half-Heusler TiCoSb (No. 216) was studied in r2SCAN, where its volume per atom equals 16.7 Å3/atom.
tetragonal SrPd2GeP (No. 107) was studied in r2SCAN, where its volume per atom equals 18.7 Å3/atom.
Within r2SCAN+rVV10, monoclinic SnCO2Cl (No. 12) is found to have a volume per atom of 17.0 Å3/atom.
Within PET-MAD-S 1.6 (machine-learned potential), cubic Zn4Si (No. 229) is found to have a volume per atom of 17.7 Å3/atom.